Simulation summary

thortveitite-type Mn<sub>2</sub>As<sub>2</sub>O<sub>7</sub>(110) slab, d<sub>slab</sub> = 15.7 Å by r²SCAN (remark: not the ground state) -> specific surface energy 0.5 J/m2